DFT results

Ba2ScPt7As3 [I-4m2] was studied in r2SCAN, where its occupation n_4s per As atom equals 1.7, its DOS-weighted average of E − EF over occupied As 4s states equals -11.66 eV, its occupation n_4p per As atom equals 3.8 and its DOS-weighted average of E − EF over occupied As 4p states equals -4.00 eV.